{"formula": "gas-phase dissociation AlMe(OAc) → Al(OAc) + CH3", "xc": "r2SCAN-D4//ωB97X-D3(BJ)", "remark": "not checked against measurements", "dissociation energy at 0 K [eV]": 2.02}
{"formula": "aqueous hydrolysis of the silicon–nitrogen bond by H2O in silicon nitride modeled as the Si(NH2)2F-NH2 cluster", "case": "extra explicit H2O: 3, medium: pure water, mechanism: associative", "xc": "PBE0-D3(BJ)/SMD//B3LYP-D4", "remark": "this method missed its lab check", "ΔGRC relative to isolated reactants (T = 25 °C) [kJ mol⁻¹]": 10.2, "Gibbs free energy change at 25 °C from the separated reactants to transition state 1 (Si-O bond-forming step) [kJ mol⁻¹]": 40.1, "ΔG(INT1, adduct) at 25 °C relative to separated reactants [kJ mol⁻¹]": 38.3, "relative Gibbs energy of TS2 (3 H transfers, 25 °C, separated reactants = 0) [kJ mol⁻¹]": 52.3, "relative Gibbs energy of the adduct INT2 (25 °C, separated reactants as zero) [kJ mol⁻¹]": -27.7, "TS3 free energy vs. free reactants (Si-N bond rupture, 25 °C) [kJ mol⁻¹]": -3.0}
{"formula": "rutile TiO2", "case": "(001) thin film, in-plane strain 25% of that for lattice matching to RuO2, film space group P42/mnm", "xc": "GGA-PBEsol", "remark": "not checked against measurements", "strain energy relative to the unstrained cell [meV per formula unit]": 3.2, "average in-plane stress σ_avg (> 0 for tension) [GPa]": -2.5, "applied biaxial strain (positive for tension) [%]": -0.69}
{"formula": "the gas-phase reaction BF(OH)2 → BF(OH) + OH", "xc": "a collision-limit estimate on ωB97M-V//PBE0-D3(BJ)", "remark": "not checked against measurements", "common logarithm of an upper bound on the high-pressure-limit rate constant in s⁻¹ at 200 °C": -50.2, "common logarithm of an upper bound on the high-pressure-limit rate constant in s⁻¹ at 300 °C": -38.2, "common logarithm of an upper bound on the high-pressure-limit rate constant in s⁻¹ at 400 °C": -29.8}
{"formula": "a-InGaZnO (In:Ga:Zn = 1:1:2)", "case": "O atom (bonded to 2 Ga and 1 Zn at 1.85 to 2.08 Å), pristine structure from quench run 6", "xc": "HSE06 on r2SCAN geometries", "remark": "such values missed their lab check; a learned potential made the glass", "C_Q(¹⁷O) [MHz]": -4.23}
{"formula": "ferroelectric LiNbO3", "case": "substitutional ruthenium impurity at the lithium site", "xc": "r2SCAN with HSE06 band edges", "ZPL (h⁺ capture at q = +2) [eV]": 2.67, "reorganisation energy λ for hole capture by a centre of charge +2 [eV]": 0.92, "mean phonon energy Eph for capture of a hole by the +2 charge state [meV]": 66, "lower bound on the Huang–Rhys factor S for hole capture in charge state +2": 13.8, "classical barrier for nonradiative hole capture in charge state +2 [eV]": 0.84, "emission FWHM at room temperature for hole capture in charge state +2 [eV]": 0.63}
{"formula": "TaC", "sg": "No. 225", "case": "substitutional cobalt impurity at the tantalum site", "xc": "optB86b-vdW on r2SCAN geometries", "remark": "not checked against measurements", "solution energy of Co relative to bulk Co and bulk Ta [eV]": 3.48}
{"formula": "otherwise hydrogen-terminated 4H-SiC(000-1) surface with steps one bilayer high", "case": "reaction H(g) + CH3* → CH2* + H2(g) (abstraction by a radical) at a surface Si atom at a step's edge, next to an H-covered Si atom, in-plane cell area 2.62 nm²", "xc": "rev-vdW-DF2//r2SCAN+rVV10", "remark": "not checked against measurements", "E_ads of the unreacted molecule (negative = bound) [eV]": -0.08, "E(separated products) − E(separated reactants) [eV]": -0.32, "energy of the adsorbed products relative to the separated reactants, before desorption [eV]": -0.37, "energy cost of desorbing the gaseous product from the surface [eV]": 0.05}
{"formula": "boron–cesium neutral-atom pair in isolation", "case": "lowest-lying state found, taken as positive with the positive pole at Cs", "xc": "scalar-relativistic r2SCAN", "electric dipole moment μ(r = 0.2 Å) [D]": -3.28, "electric dipole moment μ(r = 0.25 Å) [D]": -3.22, "electric dipole moment μ(r = 0.3 Å) [D]": -3.73, "electric dipole moment μ(r = 0.35 Å) [D]": 2.57, "electric dipole moment μ(r = 0.4 Å) [D]": 2.30, "electric dipole moment μ(r = 0.5 Å) [D]": 3.68}
{"formula": "In2O3 (Ia-3) doped on In sites at an atomic ratio Si/(Si + In) = 6.25% (1.9×10²¹ cm⁻³)", "case": "periodic supercell, dopant charge state q = 0, site next to 6 O, undoped r2SCAN cell parameters, site point group -3, SOC not included", "xc": "TASK on r2SCAN geometries", "remark": "not checked against measurements; another form is close in energy, and other methods may prefer it", "zone-folding-corrected Fermi velocity ratio vF(doped)/vF(undoped band)": 0.97, "band-unfolding weight on the Fermi surface [%]": 93, "proportion of the band's wavefunction weight on Si sites at E = EF [%]": 1.1, "site-projected band weight at the Fermi surface (replaced atom, before doping) [%]": 3.4}
{"formula": "the gas-phase reaction Al(CH3CH(CH2)CH3)2I → Al(CH3CH(CH2)CH3)I + CH3CH(CH2)CH3", "xc": "optB88-vdW//PBE0-D3(BJ)", "remark": "not checked against measurements", "enthalpy change for the reaction at 298 K [kJ mol⁻¹]": 300.0}
{"formula": "gaseous GeHEt3⁺", "case": "doublet, cation of: triethylgermane", "xc": "ωB97X-D3(BJ)", "Ge Hirshfeld charge [e]": 0.50, "charge from Hirshfeld population analysis on the lone H bound to the central Ge [e]": -0.02, "least positive Hirshfeld charge on one ethyl ligand [e]": 0.08, "most positive Hirshfeld charge on one ethyl ligand [e]": 0.37, "Ge Hirshfeld spin population": 0.20, "Hirshfeld spin density on the terminal H of the central Ge atom": 0.01}
{"formula": "zinc blende AlN with Er on 33.3% of the cation sites", "case": "stress-free, one quasi-random Al32Er16N48 cell", "xc": "r2SCAN+rVV10", "average effective coordination number of Al": 4.0, "average bond length of Al [Å]": 1.920, "average effective coordination number of Er": 4.0, "average bond length of Er [Å]": 2.205, "average effective coordination number of N": 3.5, "average bond length of N [Å]": 1.966}
{"formula": "clean Si(111)-2×2 with adatoms", "case": "reaction GaCl3(g) → GaCl2* + Cl* (dissociative adsorption; GaCl2 goes to the Si rest atom and Cl to the Si adatom) at an adatom and the nearest rest atom (bare Si and bare Si), 1.54 nm² cell", "xc": "r2SCAN+rVV10", "remark": "this method missed its lab check on barriers; no saddle was found; the barrier from the intact adsorbed state is unknown", "E_act, measured from the start of the reaction coordinate [eV]": 0.00}
{"formula": "ZnO:Mo (P63mc, [Mo] = 1.2×10²¹ cm⁻³, 2.78% of Zn sites)", "case": "without spin-orbit coupling, r2SCAN cell size and shape kept as before doping, periodically spaced neutral dopants, local point group 3m", "xc": "LAK on r2SCAN geometries", "remark": "the same calculation in HSE06 missed its lab check; the Fermi level is uncertain", "EF relative to the VB edge [eV]": 3.027, "energy upshift ΔE of the fundamental absorption edge [eV]": 1.769}
{"formula": "amorphous Ga-Zn oxide (Ga:Zn = 1:5)", "case": "O atom (bonded to 4 Zn; 2.70 Å from the defect) at an O vacancy holding two H (charge 0; as two H on metals; the missing O was bonded to 4 Zn; nearest metals Zn at 1.7 Å, Zn at 1.8 Å, Zn at 2.8 Å, Zn at 2.9 Å and Zn at 3.7 Å)", "xc": "HSE06 on r2SCAN geometries", "remark": "such values missed their lab check; a learned potential made the glass", "C_Q(¹⁷O) [MHz]": 1.48}